DFT results

[PBE+U] 2H-CuGaO2, F at the O position, 25% F doping (remark: doubtful): net spin moment of the cell = 0.131 μB, largest spin moment on one atom = 0.042 μB
[mBJ] Li4Zn4As3P (P-43m, cubic), neutral Li on the Zn site, periodic cell with 24 atoms (remark: doubtful): net spin moment of the cell = 0.397 μB, largest spin moment on one atom = 0.037 μB
[PBEsol] GaAlN2 (P3m1), Pb substituting for Ga (site 1 of 2), 25% Pb (remark: doubtful: the moment doesn't fit the electron count, so bands are partly filled on this k-mesh): net spin moment of the cell = 0.654 μB, largest spin moment on one atom = 0.196 μB
[r2SCAN] Al3PAs2 (I-4m2, tetragonal), neutral Al on the As site, periodic cell with 30 atoms: net spin moment of the cell = 1.996 μB, largest spin moment on one atom = 0.178 μB
[PBE+D3] SnSi3O8 (C2, monoclinic), In at the Si position (site 2 of 2), 1 in every 6 substituted: net spin moment of the cell = 1 μB, largest spin moment on one atom = 0.096 μB
[MS2] Ga5AlN6 (R3, rhombohedral), Fe at the Ga position (site 1 of 3), 10% Fe doping: net spin moment of the cell = 5 μB, largest spin moment on one atom = 3.885 μB
[LDA] Mg5ZnS6 (Cmmm, orthorhombic), neutral Mg vacancy (site 2 of 3), periodic cell with 24 atoms (remark: doubtful: the moment doesn't fit the electron count, so bands are partly filled on this k-mesh): net spin moment of the cell = 0.647 μB, largest spin moment on one atom = 0.106 μB
[LAK] In3GaO6 (R3), Ce substituting for In (site 3 of 3), 16.7% Ce (remark: doubtful: the moment doesn't fit the electron count, so bands are partly filled on this k-mesh): net spin moment of the cell = 0.738 μB, largest spin moment on one atom = 0.787 μB
[HSE06] Sb2WO6 (P-1, triclinic), Cl at the O position (site 12 of 12), 1 in every 24 substituted (remark: doubtful): net spin moment of the cell = 0.000 μB, largest spin moment on one atom = 0.000 μB
[PBE] TaNbO5 (Pm, monoclinic), neutral interstitial Ta, periodic cell with 28 atoms (remark: doubtful: the moment doesn't fit the electron count, so bands are partly filled on this k-mesh): net spin moment of the cell = 0.852 μB, largest spin moment on one atom = 0.143 μB
[PBEsol] Al3PSb2 (I-4m2, tetragonal), Se at the P position, 1 in every 5 substituted (remark: doubtful): net spin moment of the cell = 0.240 μB, largest spin moment on one atom = 0.006 μB
[PBE] ilmenite-type ZnGeO3 (R-3, rhombohedral), B at the Ge position, 12.5% B doping: net spin moment of the cell = 1 μB, largest spin moment on one atom = 0.188 μB
[PBE] 3C-AlN, neutral Al vacancy, periodic cell with 32 atoms: net spin moment of the cell = 3 μB, largest spin moment on one atom = 0.424 μB
[rev-vdW-DF2] Sn3S2Se4 (P-3m1, trigonal), P at the S position, 12.5% P doping (remark: doubtful: the moment doesn't fit the electron count, so bands are partly filled on this k-mesh): net spin moment of the cell = 0.778 μB, largest spin moment on one atom = 0.143 μB
[revPBE] In3P2As (P3m1, trigonal), Ge at the P position (site 1 of 2), 12.5% Ge doping (remark: doubtful): net spin moment of the cell = 0.000 μB, largest spin moment on one atom = 0.000 μB
[PBE] γ-Si3N4 (Fd-3m, cubic), B at the Si position (6-fold site), 1 in every 12 substituted (remark: doubtful): net spin moment of the cell = 1 μB, largest spin moment on one atom = 0.288 μB
[PBE] CdZn2Se3 (P3m1, trigonal), Cu at the Cd position (site 2 of 2), 1 in every 6 substituted (remark: doubtful: the moment doesn't fit the electron count, so bands are partly filled on this k-mesh): net spin moment of the cell = 0.544 μB, largest spin moment on one atom = 0.166 μB
[PBEsol] Cd2SSe (P3m1, trigonal), neutral Cd vacancy (next to 1 S and 3 Se), periodic cell with 32 atoms (remark: doubtful): net spin moment of the cell = 0.093 μB
[PBE+D3(BJ)] TiSn2Se6 (P-3m1, trigonal), In at the Sn position, 12.5% In doping (remark: doubtful): net spin moment of the cell = 0.977 μB
[PBEsol] ZnGa2S4, Cu at the Zn position in a sheet, 1 in every 4 substituted (remark: doubtful: the moment doesn't fit the electron count, so bands are partly filled on this k-mesh): net spin moment of the cell = 0.778 μB, largest spin moment on one atom = 0.260 μB
[PBE+D3(BJ)] Al4SiO8 (C2/m, monoclinic), neutral interstitial Al, periodic cell with 26 atoms (remark: doubtful: the moment doesn't fit the electron count, so bands are partly filled on this k-mesh): net spin moment of the cell = 0.500 μB, largest spin moment on one atom = 0.114 μB
[PBE+D3(BJ)] Ga4Se3S (P3m1), neutral Ga vacancy (site 4 of 4), 32-atom cell (remark: doubtful: the moment doesn't fit the electron count, so bands are partly filled on this k-mesh): net spin moment of the cell = 0.555 μB, largest spin moment on one atom = 0.036 μB
[revTPSS] pyrite-type PtP2 (Pa-3), neutral P vacancy, 24-atom cell (remark: doubtful): net spin moment of the cell = 0.335 μB, largest spin moment on one atom = 0.068 μB
[PBE] rhombohedral GeTe, neutral Ge on the Te site, periodic cell with 32 atoms (remark: doubtful): net spin moment of the cell = 0.245 μB, largest spin moment on one atom = 0.019 μB
[PBE] Zr2HfSiO8 (Cmmm, orthorhombic), neutral Hf vacancy, periodic cell with 48 atoms: net spin moment of the cell = 3.926 μB, largest spin moment on one atom = 0.367 μB
[PBEsol] Na2AgIn3S6 (C2/m, monoclinic), P at the S position (site 2 of 2), 1 in every 18 substituted (remark: doubtful): net spin moment of the cell = 0.212 μB, largest spin moment on one atom = 0.034 μB
[PBEsol] rock-salt EuO, neutral Eu vacancy, periodic cell with 32 atoms: net spin moment of the cell = 102.9 μB, largest spin moment on one atom = 6.493 μB
[LDA] GeSi3O8 (Cmmm, orthorhombic), Ag at the Si position (site 1 of 2), 1 in every 6 substituted (remark: doubtful): net spin moment of the cell = 0.500 μB, largest spin moment on one atom = 0.184 μB
[revPBE] YGaAl2N4 (P3m1, trigonal), neutral N vacancy (next to 3 Al and 1 Ga), periodic cell with 32 atoms (remark: doubtful): net spin moment of the cell = 0.273 μB, largest spin moment on one atom = 0.048 μB
[LDA] NaCoF4 (Cmmm, orthorhombic), O at the F position (next to 1 Co), 25% O doping: net spin moment of the cell = 3 μB, largest spin moment on one atom = 1.962 μB
[PBE+D3] In4TeSe2S (P3m1, trigonal), P at the S position, 1 in every 4 substituted (remark: doubtful): net spin moment of the cell = 0.419 μB, largest spin moment on one atom = 0.047 μB
[LDA] CdZnSeTe (P3m1, trigonal), Sb at the Te position (next to 3 Cd and 1 Zn), 12.5% Sb doping (remark: doubtful: the moment doesn't fit the electron count, so bands are partly filled on this k-mesh): net spin moment of the cell = 0.637 μB, largest spin moment on one atom = 0.258 μB